{"compound": "MnFeC2O6", "space_group": "#148", "system": "+3% biaxial strain in the (0001) plane", "method": "GGA-PBE", "strain perpendicular to the (0001) plane [%]": -2.987}
{"compound": "Ti2TaNbSi8", "space_group": "#8", "method": "PET-MAD-S 1.6 (machine-learned potential)", "remark": "without LO-TO splitting", "highest phonon wavenumber at q = 0 (without LO–TO splitting) [cm-1]": 457}
{"compound": "SrCaTi2O6", "space_group": "#99", "system": "+3.6% biaxial strain in the (001) plane, other dimensions held", "method": "r²SCAN", "effective mass of electrons [m_e]": 0.69}
{"compound": "Nd2Ni12As7", "space_group": "#174", "method": "GGA-PBE", "average volume per atom [Å³/atom]": 14}